Calculated properties

crystal	space group	theory	electronic part of the relative permittivity at the r²SCAN level
ZnIn2SnO6	R3	r2SCAN meta-GGA	4.37
Na2Bi4O7	C2/c	r2SCAN meta-GGA	4.26
Sc2TeO6	P212121	r2SCAN meta-GGA	4.06
PbSi3O8	P3221	r2SCAN meta-GGA	2.92
SrGe4O9	P321	r2SCAN meta-GGA	3.21
AgZn2InTe4	I-42m	r2SCAN meta-GGA	8.69
SrV2O6	Pnma	r2SCAN meta-GGA	4.33
sulvanite-type Cu3TaS4	P-43m	r2SCAN meta-GGA	5.53
MgHgSi2P4	I-4	r2SCAN meta-GGA	9.74
LuMoO4	P-1	r2SCAN meta-GGA	5.47
Zn3InAlO6	R3m	r2SCAN meta-GGA	3.86
Li2SnSe3	Cc	r2SCAN meta-GGA	5.20
Cu2MgGeTe4	I-42m	r2SCAN meta-GGA	12.50
PtSi3P2	P1	r2SCAN meta-GGA	16.34
CaBe2As2	P-3m1	r2SCAN meta-GGA	9.11
Li4GaSbO6	C2	r2SCAN meta-GGA	3.34